{"formula": "gas-phase reaction YCp2Cl → YCp2 + Cl", "xc": "a collision-limit estimate on CCSD(T)//PBE0-D3(BJ)", "remark": "not checked against measurements; the program warned about an electronic state", "log10 of the upper limit to the high-pressure-limit rate constant (s⁻¹) at 200 °C": -42.3, "log10 of the upper limit to the high-pressure-limit rate constant (s⁻¹) at 300 °C": -32.1, "log10 of the upper limit to the high-pressure-limit rate constant (s⁻¹) at 400 °C": -24.8}
{"formula": "the gas-phase reaction Ti(OSiMe3)4 → Ti(OSiMe3)3 + OSiMe3", "xc": "a collision-limit estimate on PBE0-D3(BJ)", "remark": "not checked against measurements", "log10 of the upper limit to the high-pressure-limit rate constant (s⁻¹) at 200 °C": -30.4, "log10 of the upper limit to the high-pressure-limit rate constant (s⁻¹) at 300 °C": -21.1, "log10 of the upper limit to the high-pressure-limit rate constant (s⁻¹) at 400 °C": -14.6}
{"formula": "gas-phase reaction GaH2(OEt) → GaH(OEt) + H", "xc": "a collision-limit estimate on ωB97M(2)//PBE0-D3(BJ)", "remark": "not checked against measurements", "log10 of the upper limit to the high-pressure-limit rate constant (s⁻¹) at 200 °C": -20.0, "log10 of the upper limit to the high-pressure-limit rate constant (s⁻¹) at 300 °C": -13.6, "log10 of the upper limit to the high-pressure-limit rate constant (s⁻¹) at 400 °C": -9.1}
{"formula": "the gas-phase reaction Sr(dmap)2 → Sr(dmap) + dmap", "case": "dmap: 1-dimethylamino-2-propoxo", "xc": "a collision-limit estimate on r²SCAN-D4//PBE0-D3(BJ)", "remark": "not checked against measurements", "log10 of the upper limit to the high-pressure-limit rate constant (s⁻¹) at 200 °C": -22.1, "log10 of the upper limit to the high-pressure-limit rate constant (s⁻¹) at 300 °C": -14.5, "log10 of the upper limit to the high-pressure-limit rate constant (s⁻¹) at 400 °C": -9.1}
{"formula": "gas-phase reaction BCl2(OH) → BCl2 + OH", "xc": "a collision-limit estimate on ωB97M-V//PBE0-D3(BJ)", "remark": "not checked against measurements", "log10 of the upper limit to the high-pressure-limit rate constant (s⁻¹) at 200 °C": -50.3, "log10 of the upper limit to the high-pressure-limit rate constant (s⁻¹) at 300 °C": -38.4, "log10 of the upper limit to the high-pressure-limit rate constant (s⁻¹) at 400 °C": -30.0}
{"formula": "the gas-phase reaction IrCp(CO)(PEt3) → IrCp(PEt3) + CO", "xc": "a collision-limit estimate on ωB97M-V//PBE0-D3(BJ)", "remark": "not checked against measurements; a species has a lower, rearranged form", "log10 of the upper limit to the high-pressure-limit rate constant (s⁻¹) at 200 °C": -12.5, "log10 of the upper limit to the high-pressure-limit rate constant (s⁻¹) at 300 °C": -7.0, "log10 of the upper limit to the high-pressure-limit rate constant (s⁻¹) at 400 °C": -3.1}
{"formula": "gas-phase reaction SnMe3(OSiH3) → SnMe2(OSiH3) + Me", "xc": "a collision-limit estimate on CCSD(T)//PBE0-D3(BJ)", "remark": "not checked against measurements", "log10 of the upper limit to the high-pressure-limit rate constant (s⁻¹) at 200 °C": -14.2, "log10 of the upper limit to the high-pressure-limit rate constant (s⁻¹) at 300 °C": -8.6, "log10 of the upper limit to the high-pressure-limit rate constant (s⁻¹) at 400 °C": -4.6}
{"formula": "gas-phase reaction [Ca(OEt)2]2 → 2 Ca(OEt)2", "xc": "a collision-limit estimate on PBE0-D3(BJ)", "remark": "not checked against measurements", "log10 of the upper limit to the high-pressure-limit rate constant (s⁻¹) at 200 °C": -5.5, "log10 of the upper limit to the high-pressure-limit rate constant (s⁻¹) at 300 °C": -0.8, "log10 of the upper limit to the high-pressure-limit rate constant (s⁻¹) at 400 °C": 2.5}
{"formula": "gas-phase reaction SiH3Me → SiH3 + Me", "xc": "a collision-limit estimate on r²SCAN-D4//PBE0-D3(BJ)", "remark": "not checked against measurements", "log10 of the upper limit to the high-pressure-limit rate constant (s⁻¹) at 200 °C": -19.4, "log10 of the upper limit to the high-pressure-limit rate constant (s⁻¹) at 300 °C": -12.9, "log10 of the upper limit to the high-pressure-limit rate constant (s⁻¹) at 400 °C": -8.3}
{"formula": "gas-phase reaction TeMeCl → TeCl + Me", "xc": "a collision-limit estimate on r²SCAN-D4//PBE0-D3(BJ)", "remark": "not checked against measurements; spin-orbit coupling is treated only roughly", "log10 of the upper limit to the high-pressure-limit rate constant (s⁻¹) at 200 °C": -5.2, "log10 of the upper limit to the high-pressure-limit rate constant (s⁻¹) at 300 °C": -1.4, "log10 of the upper limit to the high-pressure-limit rate constant (s⁻¹) at 400 °C": 1.4}
{"formula": "gas-phase reaction Zr(CH2Ph)Cl3 → ZrCl3 + CH2Ph", "xc": "a collision-limit estimate on r²SCAN-D4//PBE0-D3(BJ)", "remark": "not checked against measurements", "log10 of the upper limit to the high-pressure-limit rate constant (s⁻¹) at 200 °C": -8.0, "log10 of the upper limit to the high-pressure-limit rate constant (s⁻¹) at 300 °C": -3.3, "log10 of the upper limit to the high-pressure-limit rate constant (s⁻¹) at 400 °C": 0.1}
{"formula": "gas-phase reaction BMe2Br → BMe2 + Br", "xc": "a collision-limit estimate on ωB97M-V//PBE0-D3(BJ)", "remark": "not checked against measurements", "log10 of the upper limit to the high-pressure-limit rate constant (s⁻¹) at 200 °C": -31.7, "log10 of the upper limit to the high-pressure-limit rate constant (s⁻¹) at 300 °C": -23.2, "log10 of the upper limit to the high-pressure-limit rate constant (s⁻¹) at 400 °C": -17.3}
{"formula": "the gas-phase reaction TaCl4(OMe) → TaCl3(OMe) + Cl", "xc": "a collision-limit estimate on CCSD(T)//PBE0-D3(BJ)", "remark": "not checked against measurements", "log10 of the upper limit to the high-pressure-limit rate constant (s⁻¹) at 200 °C": -24.2, "log10 of the upper limit to the high-pressure-limit rate constant (s⁻¹) at 300 °C": -17.0, "log10 of the upper limit to the high-pressure-limit rate constant (s⁻¹) at 400 °C": -11.9}
{"formula": "gas-phase reaction Ga(SH)3 → Ga(SH)2 + SH", "xc": "a collision-limit estimate on ωB97M-V//PBE0-D3(BJ)", "remark": "not checked against measurements", "log10 of the upper limit to the high-pressure-limit rate constant (s⁻¹) at 200 °C": -19.1, "log10 of the upper limit to the high-pressure-limit rate constant (s⁻¹) at 300 °C": -12.6, "log10 of the upper limit to the high-pressure-limit rate constant (s⁻¹) at 400 °C": -8.1}
{"formula": "the gas-phase reaction SiF3(NHMe) → SiF3 + NHMe", "xc": "a collision-limit estimate on ωB97M(2)//PBE0-D3(BJ)", "remark": "not checked against measurements", "log10 of the upper limit to the high-pressure-limit rate constant (s⁻¹) at 200 °C": -33.2, "log10 of the upper limit to the high-pressure-limit rate constant (s⁻¹) at 300 °C": -24.1, "log10 of the upper limit to the high-pressure-limit rate constant (s⁻¹) at 400 °C": -17.7}
{"formula": "gas-phase reaction IrCp(CO)2 → Ir(CO)2 + Cp", "xc": "a collision-limit estimate on CCSD(T)//PBE0-D3(BJ)", "remark": "not checked against measurements; spin-orbit coupling is treated only roughly", "log10 of the upper limit to the high-pressure-limit rate constant (s⁻¹) at 200 °C": -24.8, "log10 of the upper limit to the high-pressure-limit rate constant (s⁻¹) at 300 °C": -17.1, "log10 of the upper limit to the high-pressure-limit rate constant (s⁻¹) at 400 °C": -11.8}